We ran HSE06 ΔSCF on r2SCAN+rVV10 geometries on a Si atom (in C3H9Si; bonded to 3 C, and to O of the surface) of reacted SiMe3Cl (split into C3H9Si (on O) and Cl (on Y)) on fluorinated bixbyite Y2O3(111), with 3.1 bridging F per nm² (coverage 0.52 per nm²) (remark: not checked against measurements; other products may be lower) and found that its core-level Si 2p3/2 binding-energy shift (relative to Si bonded to 3 C and Cl in gaseous SiMe3Cl) is -1.04 eV.